Simulation summary

## wurtzite ZnO, Si_Zn-V_Zn complex, charge +2, spin 1, about Cs symmetry, nucleus: Zn with 4 O at 1.94 to 2.00 Å, 2.0 Å from the atom with the most spin, mean of 2 alike, the higher in isotropic coupling's size of 2 such
DD-PBE0 on HSE06 geometries results
zinc-67 nuclear quadrupole coupling constant (NQCC): 16.8 MHz
net spin within the atom's Voronoi cell: 0.008 electrons

## InGaZnO₄ (P2/m), Pt_Ga, Ga and Zn ordered in rows, charge 0, spin 1/2, about Cs symmetry, nucleus: Zn with 4 O at 1.98 to 2.01 Å, 3.11 Å from the atom with the most spin, mean of 2 alike
DD-PBE0 on HSE06 geometries results
zinc-67 nuclear quadrupole coupling constant (NQCC): 6.25 MHz
net spin within the atom's Voronoi cell: 0.012 electrons